Relaxed structures from a DFT study of SiCl4 adsorbed on Si-terminated CoSi2(111) precovered with 16.1 Si per nm²

They can include metastable forms and reference structures, such as a clean host or a free molecule. Learned potentials proposed many of the starting structures, and made any amorphous part.

A slab (Cl4Co36Si91), relaxed in rev-vdW-DF2 with the first 54 atoms held:
131
Lattice="11.3475 0 0 -5.6737 9.8272 0 0 0 32.5" pbc="T T F"
Si 0 2.184 6
Si 3.783 2.184 6
Si 7.565 2.184 6
Si -1.891 5.46 6
Si 1.891 5.46 6
Si 5.674 5.46 6
Si -3.782 8.735 6
Si 0 8.735 6
Si 3.783 8.735 6
Co 1.891 1.092 6.772
Co 5.674 1.092 6.772
Co 9.456 1.092 6.772
Co 0 4.368 6.772
Co 3.783 4.368 6.772
Co 7.565 4.368 6.772
Co -1.891 7.643 6.772
Co 1.891 7.643 6.772
Co 5.674 7.643 6.772
Si 0 0 7.544
Si 3.783 0 7.544
Si 7.565 0 7.544
Si -1.891 3.276 7.544
Si 1.891 3.276 7.544
Si 5.674 3.276 7.544
Si -3.783 6.552 7.544
Si 0 6.552 7.544
Si 3.783 6.552 7.544
Si 1.891 1.092 9.088
Si 5.674 1.092 9.088
Si 9.456 1.092 9.088
Si 0 4.368 9.088
Si 3.783 4.368 9.088
Si 7.565 4.368 9.088
Si -1.891 7.643 9.088
Si 1.891 7.643 9.088
Si 5.674 7.643 9.088
Co 0 0 9.861
Co 3.783 0 9.861
Co 7.565 0 9.861
Co -1.891 3.276 9.861
Co 1.891 3.276 9.861
Co 5.674 3.276 9.861
Co -3.783 6.552 9.861
Co 0 6.552 9.861
Co 3.783 6.552 9.861
Si 0 2.184 10.633
Si 3.783 2.184 10.633
Si 7.565 2.184 10.633
Si -1.891 5.46 10.633
Si 1.891 5.46 10.633
Si 5.674 5.46 10.633
Si -3.782 8.735 10.633
Si 0 8.735 10.633
Si 3.783 8.735 10.633
Si -1.857 3.256 12.183
Si 1.926 3.256 12.184
Si 5.709 3.256 12.183
Si -3.748 6.531 12.183
Si 0.034 6.531 12.184
Si 3.818 6.531 12.184
Si -5.639 9.807 12.184
Si -1.857 9.807 12.184
Si 1.926 9.808 12.184
Co 0.029 2.167 12.948
Co 3.811 2.167 12.948
Co 7.594 2.168 12.95
Co -1.863 5.443 12.95
Co 1.92 5.443 12.945
Co 5.703 5.443 12.95
Co -3.753 8.719 12.948
Co 0.029 8.719 12.945
Co 3.812 8.719 12.945
Si 1.914 1.079 13.711
Si 5.696 1.079 13.709
Si 9.479 1.079 13.709
Si 0.022 4.355 13.709
Si 3.805 4.355 13.709
Si 7.587 4.355 13.711
Si -1.869 7.631 13.709
Si 1.914 7.631 13.708
Si 5.696 7.631 13.709
Si 1.92 5.444 15.247
Si 0.03 8.719 15.247
Si 3.811 8.719 15.247
Si 0.029 2.168 15.25
Si 3.812 2.168 15.25
Si 7.594 2.168 15.252
Si -1.862 5.443 15.253
Si 5.703 5.443 15.253
Si -3.753 8.719 15.251
Co 5.7 1.074 16.049
Co 9.483 1.074 16.049
Co 0.029 4.354 16.049
Co 3.807 4.354 16.049
Co -1.862 7.63 16.049
Co 1.918 7.628 16.049
Co 5.698 7.63 16.049
Co 1.918 1.077 16.053
Co 7.592 4.352 16.055
Si -1.865 3.261 16.775
Si 1.915 3.262 16.778
Si 5.695 3.261 16.774
Si -3.759 6.541 16.774
Si 0.024 6.539 16.775
Si 3.805 6.539 16.775
Si -5.65 9.814 16.778
Si -1.868 9.814 16.778
Si 1.915 9.813 16.776
Si 1.92 1.076 18.378
Si 5.702 1.069 18.373
Si 9.485 1.069 18.373
Si 0.035 4.354 18.373
Si 3.805 4.355 18.373
Si 7.594 4.351 18.381
Si -1.856 7.631 18.373
Si 1.919 7.628 18.373
Si 5.696 7.631 18.373
Si -1.855 3.256 19.391
Si 1.919 3.26 19.417
Si 5.694 3.256 19.39
Si -3.755 6.545 19.388
Si 0.031 6.537 19.414
Si 3.807 6.538 19.413
Si -5.646 9.812 19.417
Si -1.863 9.811 19.418
Si 1.92 9.809 19.414
Cl 7.57 2.463 22.675
Cl -2.113 5.346 22.665
Cl 5.905 5.346 22.657
Si 7.568 4.389 23.346
Cl 7.562 4.399 25.38

A slab (Cl4Co36Si91), relaxed in rev-vdW-DF2 with the first 54 atoms held:
131
Lattice="11.3475 0 0 -5.6737 9.8272 0 0 0 32.5" pbc="T T F"
Si 0 2.184 6
Si 3.783 2.184 6
Si 7.565 2.184 6
Si -1.891 5.46 6
Si 1.891 5.46 6
Si 5.674 5.46 6
Si -3.782 8.735 6
Si 0 8.735 6
Si 3.783 8.735 6
Co 1.891 1.092 6.772
Co 5.674 1.092 6.772
Co 9.456 1.092 6.772
Co 0 4.368 6.772
Co 3.783 4.368 6.772
Co 7.565 4.368 6.772
Co -1.891 7.643 6.772
Co 1.891 7.643 6.772
Co 5.674 7.643 6.772
Si 0 0 7.544
Si 3.783 0 7.544
Si 7.565 0 7.544
Si -1.891 3.276 7.544
Si 1.891 3.276 7.544
Si 5.674 3.276 7.544
Si -3.783 6.552 7.544
Si 0 6.552 7.544
Si 3.783 6.552 7.544
Si 1.891 1.092 9.088
Si 5.674 1.092 9.088
Si 9.456 1.092 9.088
Si 0 4.368 9.088
Si 3.783 4.368 9.088
Si 7.565 4.368 9.088
Si -1.891 7.643 9.088
Si 1.891 7.643 9.088
Si 5.674 7.643 9.088
Co 0 0 9.861
Co 3.783 0 9.861
Co 7.565 0 9.861
Co -1.891 3.276 9.861
Co 1.891 3.276 9.861
Co 5.674 3.276 9.861
Co -3.783 6.552 9.861
Co 0 6.552 9.861
Co 3.783 6.552 9.861
Si 0 2.184 10.633
Si 3.783 2.184 10.633
Si 7.565 2.184 10.633
Si -1.891 5.46 10.633
Si 1.891 5.46 10.633
Si 5.674 5.46 10.633
Si -3.782 8.735 10.633
Si 0 8.735 10.633
Si 3.783 8.735 10.633
Si -1.857 3.255 12.184
Si 1.927 3.255 12.184
Si 5.709 3.256 12.182
Si -3.748 6.531 12.184
Si 0.035 6.531 12.184
Si 3.818 6.531 12.184
Si -5.638 9.807 12.184
Si -1.856 9.807 12.184
Si 1.927 9.808 12.184
Co 0.029 2.166 12.947
Co 3.812 2.167 12.95
Co 7.594 2.167 12.95
Co -1.862 5.442 12.946
Co 1.921 5.442 12.946
Co 5.703 5.443 12.95
Co -3.753 8.718 12.947
Co 0.03 8.718 12.946
Co 3.812 8.719 12.947
Si 1.914 1.079 13.71
Si 5.696 1.079 13.709
Si 9.479 1.079 13.71
Si 0.023 4.354 13.709
Si 3.805 4.355 13.709
Si 7.588 4.355 13.709
Si -1.868 7.63 13.709
Si 1.914 7.63 13.709
Si 5.697 7.63 13.71
Si 0.03 2.167 15.25
Si -1.861 5.443 15.248
Si 1.92 5.443 15.248
Si -3.753 8.718 15.249
Si 0.03 8.717 15.248
Si 3.812 8.718 15.25
Si 3.812 2.167 15.253
Si 7.594 2.167 15.252
Si 5.703 5.442 15.253
Co 5.701 1.071 16.05
Co 0.027 4.352 16.049
Co 3.807 4.354 16.05
Co 7.596 4.354 16.05
Co -1.863 7.627 16.049
Co 1.919 7.627 16.049
Co 1.918 1.075 16.051
Co 9.484 1.076 16.051
Co 5.701 7.628 16.051
Si -1.866 3.261 16.777
Si 1.914 3.261 16.777
Si 5.698 3.261 16.768
Si -3.758 6.539 16.777
Si 0.024 6.537 16.776
Si 3.807 6.539 16.777
Si -5.65 9.813 16.779
Si -1.868 9.812 16.777
Si 1.917 9.812 16.777
Si 1.92 1.074 18.376
Si 5.704 1.065 18.374
Si 9.487 1.075 18.376
Si 0.029 4.352 18.373
Si 3.803 4.356 18.374
Si 7.603 4.356 18.374
Si -1.86 7.626 18.373
Si 1.919 7.625 18.373
Si 5.703 7.627 18.376
Si -1.859 3.258 19.413
Si 1.916 3.258 19.411
Si 5.702 3.259 19.365
Si -3.752 6.539 19.412
Si 0.029 6.535 19.415
Si 3.81 6.538 19.413
Si -5.645 9.811 19.415
Si -1.865 9.808 19.413
Si 1.923 9.808 19.412
Cl 5.727 1.339 22.665
Cl 4.009 4.193 22.653
Cl 7.34 4.254 22.667
Si 5.689 3.263 23.338
Cl 5.68 3.267 25.372

A slab (Cl4Co36Si91), relaxed in rev-vdW-DF2 with the first 54 atoms held:
131
Lattice="11.3475 0 0 -5.6737 9.8272 0 0 0 32.5" pbc="T T F"
Si 0 2.184 6
Si 3.783 2.184 6
Si 7.565 2.184 6
Si -1.891 5.46 6
Si 1.891 5.46 6
Si 5.674 5.46 6
Si -3.782 8.735 6
Si 0 8.735 6
Si 3.783 8.735 6
Co 1.891 1.092 6.772
Co 5.674 1.092 6.772
Co 9.456 1.092 6.772
Co 0 4.368 6.772
Co 3.783 4.368 6.772
Co 7.565 4.368 6.772
Co -1.891 7.643 6.772
Co 1.891 7.643 6.772
Co 5.674 7.643 6.772
Si 0 0 7.544
Si 3.783 0 7.544
Si 7.565 0 7.544
Si -1.891 3.276 7.544
Si 1.891 3.276 7.544
Si 5.674 3.276 7.544
Si -3.783 6.552 7.544
Si 0 6.552 7.544
Si 3.783 6.552 7.544
Si 1.891 1.092 9.088
Si 5.674 1.092 9.088
Si 9.456 1.092 9.088
Si 0 4.368 9.088
Si 3.783 4.368 9.088
Si 7.565 4.368 9.088
Si -1.891 7.643 9.088
Si 1.891 7.643 9.088
Si 5.674 7.643 9.088
Co 0 0 9.861
Co 3.783 0 9.861
Co 7.565 0 9.861
Co -1.891 3.276 9.861
Co 1.891 3.276 9.861
Co 5.674 3.276 9.861
Co -3.783 6.552 9.861
Co 0 6.552 9.861
Co 3.783 6.552 9.861
Si 0 2.184 10.633
Si 3.783 2.184 10.633
Si 7.565 2.184 10.633
Si -1.891 5.46 10.633
Si 1.891 5.46 10.633
Si 5.674 5.46 10.633
Si -3.782 8.735 10.633
Si 0 8.735 10.633
Si 3.783 8.735 10.633
Si -1.857 3.255 12.183
Si 1.926 3.255 12.184
Si 5.709 3.255 12.184
Si -3.748 6.531 12.184
Si 0.035 6.531 12.184
Si 3.817 6.532 12.183
Si -5.64 9.806 12.184
Si -1.856 9.806 12.184
Si 1.926 9.807 12.182
Co 0.029 2.167 12.946
Co 3.811 2.166 12.946
Co 7.594 2.166 12.95
Co -1.863 5.442 12.947
Co 1.921 5.442 12.946
Co 5.703 5.442 12.947
Co -3.754 8.718 12.947
Co 0.029 8.718 12.95
Co 3.811 8.718 12.95
Si 1.913 1.078 13.709
Si 5.696 1.078 13.709
Si 9.478 1.079 13.709
Si 0.022 4.354 13.709
Si 3.805 4.354 13.708
Si 7.587 4.354 13.71
Si -1.869 7.63 13.71
Si 1.914 7.63 13.709
Si 5.696 7.63 13.71
Si 0.029 2.168 15.248
Si 3.809 2.165 15.248
Si -1.863 5.442 15.249
Si 1.921 5.44 15.248
Si 5.702 5.442 15.249
Si -3.753 8.717 15.249
Si 7.593 2.166 15.253
Si 0.029 8.717 15.252
Si 3.811 8.718 15.253
Co 1.915 1.076 16.049
Co 5.696 1.077 16.05
Co 3.81 4.348 16.048
Co 0.028 4.353 16.049
Co 1.918 7.622 16.05
Co 9.486 1.078 16.05
Co 7.591 4.352 16.051
Co -1.865 7.625 16.051
Co 5.701 7.627 16.051
Si -1.867 3.264 16.776
Si 1.914 3.261 16.776
Si 5.697 3.261 16.778
Si -3.759 6.537 16.779
Si 0.023 6.537 16.778
Si 3.808 6.534 16.775
Si -5.65 9.812 16.778
Si -1.871 9.812 16.776
Si 1.915 9.812 16.769
Si 1.915 1.076 18.373
Si 5.694 1.078 18.374
Si 9.493 1.079 18.375
Si 3.812 4.344 18.372
Si 0.032 4.353 18.373
Si 7.591 4.35 18.376
Si -1.862 7.622 18.376
Si 1.921 7.615 18.374
Si 5.705 7.627 18.375
Si -1.861 3.265 19.406
Si 1.919 3.258 19.415
Si 5.702 3.258 19.419
Si -3.754 6.534 19.416
Si 0.028 6.533 19.419
Si 3.816 6.527 19.403
Si -5.645 9.809 19.419
Si -1.871 9.809 19.404
Si 1.92 9.809 19.366
Cl 5.734 0.413 22.67
Cl 8.938 1.326 22.67
Cl 2.454 7.922 22.667
Si 1.927 9.771 23.347
Cl 1.926 9.77 25.382

A slab (Cl4Co36Si91), relaxed in rev-vdW-DF2 with the first 54 atoms held:
131
Lattice="11.3475 0 0 -5.6737 9.8272 0 0 0 32.5" pbc="T T F"
Si 0 2.184 6
Si 3.783 2.184 6
Si 7.565 2.184 6
Si -1.891 5.46 6
Si 1.891 5.46 6
Si 5.674 5.46 6
Si -3.782 8.735 6
Si 0 8.735 6
Si 3.783 8.735 6
Co 1.891 1.092 6.772
Co 5.674 1.092 6.772
Co 9.456 1.092 6.772
Co 0 4.368 6.772
Co 3.783 4.368 6.772
Co 7.565 4.368 6.772
Co -1.891 7.643 6.772
Co 1.891 7.643 6.772
Co 5.674 7.643 6.772
Si 0 0 7.544
Si 3.783 0 7.544
Si 7.565 0 7.544
Si -1.891 3.276 7.544
Si 1.891 3.276 7.544
Si 5.674 3.276 7.544
Si -3.783 6.552 7.544
Si 0 6.552 7.544
Si 3.783 6.552 7.544
Si 1.891 1.092 9.088
Si 5.674 1.092 9.088
Si 9.456 1.092 9.088
Si 0 4.368 9.088
Si 3.783 4.368 9.088
Si 7.565 4.368 9.088
Si -1.891 7.643 9.088
Si 1.891 7.643 9.088
Si 5.674 7.643 9.088
Co 0 0 9.861
Co 3.783 0 9.861
Co 7.565 0 9.861
Co -1.891 3.276 9.861
Co 1.891 3.276 9.861
Co 5.674 3.276 9.861
Co -3.783 6.552 9.861
Co 0 6.552 9.861
Co 3.783 6.552 9.861
Si 0 2.184 10.633
Si 3.783 2.184 10.633
Si 7.565 2.184 10.633
Si -1.891 5.46 10.633
Si 1.891 5.46 10.633
Si 5.674 5.46 10.633
Si -3.782 8.735 10.633
Si 0 8.735 10.633
Si 3.783 8.735 10.633
Si -1.857 3.255 12.183
Si 1.926 3.255 12.184
Si 5.709 3.255 12.183
Si -3.747 6.531 12.184
Si 0.035 6.531 12.184
Si 3.818 6.532 12.184
Si -5.639 9.807 12.184
Si -1.856 9.807 12.184
Si 1.926 9.808 12.183
Co 0.03 2.166 12.948
Co 3.812 2.166 12.948
Co -1.862 5.443 12.948
Co 1.921 5.442 12.944
Co 5.704 5.443 12.948
Co -3.753 8.718 12.947
Co 0.029 8.718 12.948
Co 3.812 8.719 12.948
Co 7.594 2.167 12.951
Si 1.914 1.078 13.711
Si 5.697 1.079 13.71
Si 9.479 1.079 13.71
Si 0.023 4.354 13.708
Si 3.805 4.354 13.708
Si 7.588 4.354 13.71
Si -1.868 7.63 13.711
Si 1.914 7.63 13.708
Si 5.697 7.63 13.711
Si 1.921 5.442 15.245
Si -3.753 8.718 15.249
Si 0.03 2.167 15.25
Si 3.812 2.167 15.25
Si 7.595 2.167 15.255
Si -1.861 5.443 15.25
Si 5.703 5.443 15.25
Si 0.03 8.718 15.25
Si 3.812 8.718 15.25
Co 0.03 4.353 16.047
Co 3.808 4.353 16.047
Co 1.919 7.624 16.047
Co 1.919 1.075 16.052
Co 5.699 1.075 16.052
Co 9.486 1.075 16.051
Co 7.593 4.354 16.052
Co -1.864 7.628 16.052
Co 5.702 7.628 16.052
Si -1.865 3.263 16.774
Si 1.916 3.261 16.776
Si 5.697 3.263 16.774
Si -3.758 6.539 16.779
Si 0.024 6.538 16.776
Si 3.807 6.538 16.776
Si -5.648 9.813 16.779
Si -1.868 9.813 16.779
Si 1.916 9.811 16.774
Si 1.921 1.076 18.376
Si 5.7 1.073 18.376
Si 9.489 1.073 18.376
Si 0.036 4.354 18.371
Si 3.805 4.354 18.371
Si 7.594 4.354 18.376
Si -1.861 7.626 18.376
Si 1.921 7.619 18.371
Si 5.702 7.626 18.376
Si -1.857 3.263 19.39
Si 1.92 3.26 19.416
Si 5.696 3.263 19.392
Si -3.754 6.538 19.416
Si 0.03 6.535 19.416
Si 3.811 6.535 19.416
Si -5.642 9.809 19.416
Si -1.865 9.809 19.417
Si 1.92 9.804 19.391
Cl 5.944 1.208 22.67
Cl 9.273 1.215 22.654
Cl 7.602 4.095 22.661
Si 7.61 2.173 23.342
Cl 7.62 2.173 25.376

A slab (Cl4Co36Si91), relaxed in rev-vdW-DF2 with the first 54 atoms held:
131
Lattice="11.3475 0 0 -5.6737 9.8272 0 0 0 32.5" pbc="T T F"
Si 0 2.184 6
Si 3.783 2.184 6
Si 7.565 2.184 6
Si -1.891 5.46 6
Si 1.891 5.46 6
Si 5.674 5.46 6
Si -3.782 8.735 6
Si 0 8.735 6
Si 3.783 8.735 6
Co 1.891 1.092 6.772
Co 5.674 1.092 6.772
Co 9.456 1.092 6.772
Co 0 4.368 6.772
Co 3.783 4.368 6.772
Co 7.565 4.368 6.772
Co -1.891 7.643 6.772
Co 1.891 7.643 6.772
Co 5.674 7.643 6.772
Si 0 0 7.544
Si 3.783 0 7.544
Si 7.565 0 7.544
Si -1.891 3.276 7.544
Si 1.891 3.276 7.544
Si 5.674 3.276 7.544
Si -3.783 6.552 7.544
Si 0 6.552 7.544
Si 3.783 6.552 7.544
Si 1.891 1.092 9.088
Si 5.674 1.092 9.088
Si 9.456 1.092 9.088
Si 0 4.368 9.088
Si 3.783 4.368 9.088
Si 7.565 4.368 9.088
Si -1.891 7.643 9.088
Si 1.891 7.643 9.088
Si 5.674 7.643 9.088
Co 0 0 9.861
Co 3.783 0 9.861
Co 7.565 0 9.861
Co -1.891 3.276 9.861
Co 1.891 3.276 9.861
Co 5.674 3.276 9.861
Co -3.783 6.552 9.861
Co 0 6.552 9.861
Co 3.783 6.552 9.861
Si 0 2.184 10.633
Si 3.783 2.184 10.633
Si 7.565 2.184 10.633
Si -1.891 5.46 10.633
Si 1.891 5.46 10.633
Si 5.674 5.46 10.633
Si -3.782 8.735 10.633
Si 0 8.735 10.633
Si 3.783 8.735 10.633
Si -1.856 3.255 12.182
Si 1.926 3.255 12.184
Si 5.71 3.255 12.184
Si -3.746 6.531 12.184
Si 0.035 6.531 12.184
Si 3.818 6.531 12.184
Si -5.638 9.807 12.184
Si -1.856 9.807 12.184
Si 1.927 9.807 12.184
Co 0.03 2.167 12.95
Co 3.812 2.166 12.947
Co 7.595 2.166 12.95
Co -1.861 5.442 12.95
Co 1.922 5.442 12.946
Co 5.704 5.442 12.946
Co -3.752 8.718 12.947
Co 0.03 8.718 12.947
Co 3.813 8.718 12.946
Si 1.914 1.079 13.71
Si 5.697 1.078 13.711
Si 9.479 1.078 13.709
Si 0.024 4.354 13.709
Si 3.806 4.354 13.709
Si 7.588 4.354 13.709
Si -1.868 7.63 13.71
Si 1.915 7.63 13.709
Si 5.697 7.63 13.709
Si 3.813 2.166 15.25
Si 1.923 5.443 15.248
Si 5.703 5.443 15.248
Si -3.752 8.718 15.249
Si 0.03 8.718 15.25
Si 3.813 8.716 15.248
Si 0.03 2.167 15.252
Si 7.596 2.166 15.252
Si -1.861 5.442 15.253
Co 9.485 1.071 16.05
Co 0.032 4.354 16.05
Co 3.811 4.352 16.049
Co 7.59 4.353 16.05
Co 1.92 7.627 16.049
Co 5.702 7.627 16.049
Co 1.92 1.075 16.051
Co 5.702 1.075 16.052
Co -1.863 7.628 16.051
Si -1.866 3.261 16.768
Si 1.918 3.261 16.777
Si 5.698 3.261 16.778
Si -3.758 6.539 16.777
Si 0.026 6.539 16.777
Si 3.808 6.537 16.776
Si -5.647 9.812 16.777
Si -1.866 9.813 16.779
Si 1.915 9.812 16.778
Si 1.923 1.074 18.375
Si 5.704 1.075 18.376
Si 9.487 1.065 18.374
Si 0.04 4.356 18.374
Si 3.814 4.352 18.373
Si 7.587 4.356 18.374
Si -1.861 7.627 18.375
Si 1.924 7.627 18.373
Si 5.703 7.625 18.373
Si -1.861 3.259 19.366
Si 1.925 3.258 19.411
Si 5.701 3.258 19.414
Si -3.754 6.539 19.412
Si 0.031 6.539 19.41
Si 3.812 6.535 19.416
Si -5.641 9.807 19.412
Si -1.861 9.811 19.415
Si 1.919 9.808 19.414
Cl -0.146 4.284 22.64
Cl 9.568 1.38 22.676
Cl 7.871 4.248 22.673
Si -1.794 3.309 23.339
Cl -1.774 3.324 25.374
